{"formula": "unmodified iridium (111)", "case": "ordered monolayer of the alkyne C8H6 (R-C≡CH → RCC* + ½ H2, R = phenyl), 2-molecule cell, 4.49 molecules/nm²", "xc": "BEEF-vdW on rev-vdW-DF2 geometries", "remark": "not checked against measurements", "work function of the uncoated surface [eV]": 5.72}
{"formula": "unmodified aluminum (111)", "case": "ordered monolayer of the phosphonic acid C4H11O3P (R-PO(OH)2 → RPO3H* + ½ H2, R = butyl), 2-molecule cell, 4.15 molecules/nm²", "xc": "BEEF-vdW on rev-vdW-DF2 geometries", "remark": "not checked against measurements", "work function of the uncoated surface [eV]": 4.27}
{"formula": "unmodified gold (111)", "case": "ordered monolayer of the carboxylic acid C12H24O2 (R-COOH → RCOO* + ½ H2, R = undecyl), 2-molecule cell, 5.49 molecules/nm²", "xc": "optB88-vdW on rev-vdW-DF2 geometries", "remark": "not checked against measurements; noisy by about 0.05 eV; without the herringbone reconstruction", "work function of the uncoated surface [eV]": 5.49}
{"formula": "bare β-Mo2N(001)", "case": "ordered monolayer of the carboxylic acid C9H18O2 (R-COOH → RCOO* + ½ H2, R = octyl), 5.54 molecules per nm², 1 per cell", "xc": "BEEF-vdW on rev-vdW-DF2 geometries", "remark": "not checked against measurements; r2SCAN+rVV10's magnetism here may be an artefact", "work function of the uncoated surface [eV]": 4.06}